Computed values

1. Hg1 Mg1 Te2 in R3m, rhombohedral: Boltzmann equation in r²SCAN relative coherence contribution to the lattice thermal conductivity at room temperature (BTE, r2SCAN) 3.98 %, κ<sub>L</sub>,max/κ<sub>L</sub>,min at room temperature (r2SCAN, BTE) 1.53, worst-direction phonon thermal conductivity k<sub>ph</sub> at room temperature (Boltzmann transport, r2SCAN) 1.32 W/mK, average frequency-normalised phonon linewidth at room temperature (Boltzmann transport, r2SCAN) 5.35 %, average lattice thermal conductivity at room temperature from the Boltzmann transport equation with r2SCAN 1.78 W/mK
2. Sr3P2 in I-42d: Boltzmann equation in r²SCAN+rVV10 relative coherence contribution to the lattice thermal conductivity at room temperature (BTE, r2SCAN) 22.60 %, κ<sub>L</sub>,max/κ<sub>L</sub>,min at room temperature (r2SCAN, BTE) 1.04, worst-direction phonon thermal conductivity k<sub>ph</sub> at room temperature (Boltzmann transport, r2SCAN) 1.34 W/mK, average frequency-normalised phonon linewidth at room temperature (Boltzmann transport, r2SCAN) 2.69 %, average lattice thermal conductivity at room temperature from the Boltzmann transport equation with r2SCAN 1.35 W/mK
3. Bi2Te2Se in R-3m: Boltzmann equation in r²SCAN+rVV10 (remark: relaxed again to a volume 8% larger than its try's) relative coherence contribution to the lattice thermal conductivity at room temperature (BTE, r2SCAN) 5.80 %, κ<sub>L</sub>,max/κ<sub>L</sub>,min at room temperature (r2SCAN, BTE) 3.29, worst-direction phonon thermal conductivity k<sub>ph</sub> at room temperature (Boltzmann transport, r2SCAN) 0.74 W/mK, average frequency-normalised phonon linewidth at room temperature (Boltzmann transport, r2SCAN) 2.99 %, average lattice thermal conductivity at room temperature from the Boltzmann transport equation with r2SCAN 1.88 W/mK [experimental value: thermal conductivity = 1.56 W/(m K)]
4. Mg3 S4 Zn1 in P-43m, cubic: Boltzmann equation in r²SCAN relative coherence contribution to the lattice thermal conductivity at room temperature (BTE, r2SCAN) 1.53 %, κ<sub>L</sub>,max/κ<sub>L</sub>,min at room temperature (r2SCAN, BTE) 1.00, worst-direction phonon thermal conductivity k<sub>ph</sub> at room temperature (Boltzmann transport, r2SCAN) 17.72 W/mK, r2SCAN average phonon linewidth-to-frequency ratio at room temperature 0.8 %, average lattice thermal conductivity at room temperature from the Boltzmann transport equation with r2SCAN 17.72 W/mK